Simulation summary

When the neutral point defect V_Hf in trigonal HfTa5N6 (space group P-3m1, no. 164) (48-atom cell, chemical potentials of the pure elements) is calculated with r2SCAN+D3(BJ)-ATM, the defect formation enthalpy ΔH_f is 2.2 eV.
When the neutral point defect La_i in tetragonal La5CSe4 (space group I4, no. 79) (40-atom cell, chemical potentials of the pure elements) is calculated with GGA-PBEsol, the defect formation enthalpy ΔH_f is 2.8 eV.
When the neutral point defect V_Hg in tetragonal ordered BeCd0.5Hg0.5Te2 (space group I-4, no. 82) (40-atom cell, chemical potentials of the pure elements) is calculated with SCAN (remark: doubtful: it includes the strain energy of another functional's geometry), the defect formation enthalpy ΔH_f is 2.1 eV.
We ran HSE on the neutral point defect Ge_i in hexagonal Sn6GeO8 (space group P63mc, no. 186) (30-atom cell, chemical potentials of the pure elements) (remark: doubtful: it includes the strain energy of another functional's geometry) and found that its defect formation enthalpy ΔH_f is 3.1 eV.
When the neutral point defect V_In in a sheet of InSiS3 (30-atom cell, chemical potentials of the pure elements) is calculated with MACE-MPA-0 (machine-learned potential), the defect formation enthalpy ΔH_f is 1.0 eV.
We ran MACE-MPA-0 (machine-learned potential) on a neutral Rh vacancy (site 3 of 3) in Rh5Sn (space group Cmmm) (36-atom cell, Rh-rich) and found that its defect formation enthalpy ΔH_f is 1.5 eV.
When the neutral point defect Ti_Au in tetragonal TiPtAu (space group I4mm, no. 107) (27-atom cell, chemical potentials of the pure elements) is calculated with HSE (remark: doubtful: it includes the strain energy of another functional's geometry), the defect formation enthalpy ΔH_f is 1.3 eV.
When the neutral point defect Te_S in orthorhombic CaScCuS2Te (space group Cmcm, no. 63) (36-atom cell, chemical potentials of the pure elements) is calculated with r2SCAN+SOC (remark: doubtful: it includes the strain energy of another functional's geometry), the defect formation enthalpy ΔH_f is 1.3 eV.
We ran r²SCAN on the neutral point defect Ru_Ir (14-fold site) in tetragonal RuIr2NiAl4 (space group P4mm, no. 99) (32-atom cell, chemical potentials of the pure elements) and found that its defect formation enthalpy ΔH_f is 0.2 eV.
We ran OFR2 on the neutral point defect V_Hg (site 3 of 4) in triclinic Mg2Hg4Se3Te3 (space group P1, no. 1) (36-atom cell, chemical potentials of the pure elements) (remark: doubtful: it includes the strain energy of another functional's geometry) and found that its defect formation enthalpy ΔH_f is 1.9 eV.
We ran PET-OMat-S (machine-learned potential) on the neutral point defect V_Ba in trigonal BaYPt2P2 (space group P-3m1, no. 164) (24-atom cell, chemical potentials of the pure elements) and found that its defect formation enthalpy ΔH_f is 3.0 eV.
We ran HSE on the neutral point defect Ru_Fe in orthorhombic La2RuFeSi4 (space group Amm2, no. 38) (32-atom cell, chemical potentials of the pure elements) (remark: doubtful: it includes the strain energy of another functional's geometry) and found that its defect formation enthalpy ΔH_f is -2.3 eV.
We ran HSE on the neutral point defect V_Si (3-fold site) in trigonal Sr3Si5 (space group P31m, no. 157) (Si-rich limit, 48-atom supercell) (remark: doubtful: it includes the strain energy of another functional's geometry) and found that its defect formation enthalpy ΔH_f is 2.0 eV.
We ran r²SCAN on the neutral point defect Al_Nb in orthorhombic Ti2NbAl3 (space group Cmmm, no. 65) (36-atom cell, chemical potentials of the pure elements) and found that its defect formation enthalpy ΔH_f is 0.2 eV.
When a neutral Cr interstitial in CsMnCrF6 (space group P312) (27-atom cell, from the pure elements) is calculated with r²SCAN, the defect formation enthalpy ΔH_f is 2.1 eV.
When the neutral point defect O_i in cubic ZrMnZn4 (space group F-43m, no. 216) (24-atom cell, chemical potentials of the pure elements) is calculated with GGA-PBEsol, the defect formation enthalpy ΔH_f is -2.0 eV.